DFT results

Task: estimate the ωB97M-V/SMD//B3LYP-D4 result for the second reaction intermediate (IM2) in the aqueous-phase Al–Sb scission of the AlSb model cluster Al(OH)2(H2O)-SbH2 by HCl (3 further explicit waters, etchant at 1 mol/L, its parts already together, a path on which the metal first binds the new group; at this point: with the bond broken and a new group other than water on the metal).
Answer: Wiberg index of the scissile Al–Sb bond to the leaving group 0.04, partial charge on the central Al from IAO population analysis 1.44 e, partial charge on the leaving antimony from intrinsic atomic orbital analysis -0.48 e and bond order (Wiberg) of the new Al–Cl linkage 0.85

Q: What does ωB97M-V/SMD//B3LYP-D4 give for the first intermediate of Al–Sb bond scission in Al(OH)2(H2O)-SbH2 (AlSb cluster model) by HBr in water (3 further explicit waters, etchant at 1 mol/L, its parts already together, a path on which the metal first binds the new group; at this point: with the bond whole and a new group other than water on the metal)?
A: The Wiberg index of the scissile Al–Sb bond to the leaving group is 0.91, the partial charge on the central Al from IAO population analysis is 1.01 e, the partial charge on the leaving antimony from intrinsic atomic orbital analysis is -0.02 e and the bond order (Wiberg) of the new Al–Br linkage is 0.83.

Q: What does ωB97M-V/SMD//B3LYP-D4 give for the first intermediate of Al–Sb bond scission in Al(OH)2(H2O)-SbH2 (AlSb cluster model) by H3PO4 in water (3 further explicit waters, etchant at 1 mol/L, a path on which the metal first binds the new group; at this point: with the bond whole and a new group other than water on the metal)?
A: The Wiberg index of the scissile Al–Sb bond to the leaving group is 0.85, the partial charge on the central Al from IAO population analysis is 1.21 e and the partial charge on the leaving antimony from intrinsic atomic orbital analysis is -0.09 e.

Task: estimate the ωB97M-V/SMD//B3LYP-D4 result for the second reaction intermediate (IM2) in the aqueous-phase Al–Sb scission of the AlSb model cluster Al(OH)2(H2O)-SbH2 by H3PO4 (3 further explicit waters, etchant at 1 mol/L, a path on which the metal first binds the new group; at this point: with the bond broken and a new group other than water on the metal).
Answer: Wiberg index of the scissile Al–Sb bond to the leaving group 0.04, partial charge on the central Al from IAO population analysis 1.60 e and partial charge on the leaving antimony from intrinsic atomic orbital analysis -0.43 e

Task: estimate the ωB97M-V/SMD//B3LYP-D4 result for the second intermediate in the aqueous oxidation of the Al-Sb bond of Al(OH)2(H2O)-SbH2 (a cluster model of AlSb) by H2O2 (3 further explicit waters, etchant at 1 mol/L, multistep oxidation; at this point: with the bond whole and a new group other than water on the metal).
Answer: Wiberg index of the scissile Al–Sb bond to the leaving group 0.90, partial charge on the central Al from IAO population analysis 1.23 e and partial charge on the leaving antimony from intrinsic atomic orbital analysis -0.04 e